- Zn8S3Se2Te3 (Pm), Sb substituting for Se (site 2 of 2), 1 in 4: r2SCAN+rVV10 (remark: doubtful) net spin magnetisation per cell 0.333 Bohr magnetons, maximum local spin moment 0.088 Bohr magnetons
- ordered SrZr0.5Ti0.5O3 (C2/m), neutral Ti(Zr) defect, 40-atom supercell, elemental reference states: r2SCAN+D3(BJ)-ATM defect formation energy 0.86 eV
- Fe4TaHf3(110) (P4/mmm), 10.9 Å thick film: PBEsol DOS within ~0.2 eV of EF 0.798 states/eV per atom, spin polarization near EF -3.49 %, maximum local spin moment 0.141 Bohr magnetons
- Ni4AlGe (Pmc21), neutral Ge vacancy, 24-atom cell, from the pure elements: SevenNet-0 (machine-learned potential) defect formation energy 2.18 eV
- Zn3Y(001) (Pnma), 14.9 Å thick film: r2SCAN nearest-neighbor distance averaged over all atoms 2.637 Å, film thickness (nucleus to nucleus) 13.11 Å, separation of the closest pair of atoms 2.508 Å
- TaTlFr2O4 (Imm2): r2SCAN E_form -2.19 eV/atom
- VHf2C3(110) (I4/mmm), 9.0 Å thick film: rev-vdW-DF2 work function Φ 4.12 eV
- Sc5SbSe5(100) (C2/m), 17.3 Å thick film: MACE-MPA-0 (machine-learned potential) specific surface energy 1.05 J m-2